DFT results

| crystal | symmetry | system | theory | remark | result |
|---|---|---|---|---|---|
| NaBaFeF6 | P-31c | - | PBE+U | - | energy of formation -3.31 eV/atom |
| hexagonal InGa2As3 | P6_3mc, hexagonal | - | PBEsol | - | volume 24.5 Å³/atom |
| TaPtS4 | - | two-dimensional crystal, +4.5% biaxial strain in its plane | PET-MAD-S 1.6 (machine-learned potential) | without LO-TO splitting | top optical phonon 327 cm-1 |
| orthorhombic LiFeNO4 | Pnma, orthorhombic | - | rev-vdW-DF2 | not the ground state | largest spin moment on one atom 3.520 μB |